{"formula": "Ta2Zn", "sg": "Fmmm", "case": "+2% uniaxial strain along [010]", "xc": "OFR2", "density of states N(E) averaged over approximately EF ± 0.2 eV [states/eV per atom]": 0.760, "mean Fermi velocity ⟨vF⟩ [10⁵ m/s]": 4.407}
{"formula": "Pb2HgO2Cl2", "sg": "C2/m", "xc": "HSE06 hybrid DFT", "calculated band gap [eV]": 3.20}
{"formula": "NbTiSb", "sg": "I4mm, no. 107", "xc": "vdW-DF-cx", "Debye temperature ΘD from the average sound velocity [K]": 401.2}
{"formula": "L12 Ni3Pt", "sg": "Pm-3m", "xc": "DFT-LDA", "V/N [Å³/atom]": 11.3}
{"formula": "CuK₃S₂", "sg": "I4₁/amd, no. 141", "xc": "HSE06 hybrid DFT", "remark": "doubtful", "harmonic mean of the directional hole effective masses [m0]": 2.359}
{"formula": "C₁₀H₈As₃O₆Ta", "sg": "C2, no. 5", "xc": "r2SCAN+D3(BJ)", "conduction-band effective mass [m0]": 1.08}
{"formula": "HfMo3Se2Te6", "sg": "P3m1", "case": "+2.4% uniaxial strain along [0001]", "xc": "rev-vdW-DF2", "V/N [Å³/atom]": 25.8}
{"formula": "C10H24N2NiO6", "sg": "C2", "case": "at 1 GPa", "xc": "HSE06 hybrid DFT", "calculated band gap [eV]": 5.56}